Calculated properties

Formula  Space group  Case  Theory  Remark  Result  expt.
tetragonal MoTa2Ti  P4/mmm  -  PET-MAD-S 1.6 (machine-learned potential)  -  enthalpy of formation -0.11 eV atom⁻¹  -
ZrGa2  P6/mmm  +3% shear strain between [0001] and [11-20]  DFT-LDA  -  calculated Eg 0.00 eV  -
Fe3Co4Ge  P4/mmm  -  HSE  -  enthalpy of formation -0.41 eV atom⁻¹  -
rhombohedral CdO6PbSb2  R3  -  LAK  doubtful: it includes the strain energy of another functional's geometry  enthalpy of formation -1.34 eV atom⁻¹  -
monoclinic S5Sn2  C2/m  -  r²SCAN  -  enthalpy of formation -0.04 eV atom⁻¹  -
CuAu-I ordered InGaAs2  P-4m2  -  r²SCAN  -  direction-averaged lattice contribution to the thermal conductivity at 300 K 21.70 W/(m·K); κ_lat ⊥ c at 300 K 22.32 W/(m·K); c-axis lattice thermal conductivity at 300 K 20.48 W/(m·K); average lattice thermal conductivity of the isotopically pure crystal at 300 K 21.83 W/(m·K)  In0.5Ga0.5As (alloy, F-43m): thermal conductivity = 0.05 W/(cm K), or 5 W/(m K) (polycrystal, lattice part, minimum of the alloy series)
antifluorite magnesium germanide  Fm-3m  -  PET-OMAD-S (machine-learned potential)  without LO-TO splitting  highest-frequency Γ mode without LO–TO splitting 249 1/cm  -
rhombohedral Rh3SnSr2  R-3m  -  GGA-PBEsol  -  compression modulus 105 GPa  -
LiHfRhGe  F-43m  -  r²SCAN  -  enthalpy of formation -0.79 eV atom⁻¹  -
tetragonal MgSSeZn  P-4m2  (001) in-plane biaxial strain of +1%  HSE  -  calculated Eg (direct) 3.210 eV  -
Sr6Si2N  Fm-3m  -  GGA-PBEsol  -  compression modulus 32 GPa  -
Ba3Sc2ZrO9  P-3m1  +1.5% biaxial strain in the (11-20) plane  GGA-PBEsol  -  average volume per atom 14.7 Å3/atom  -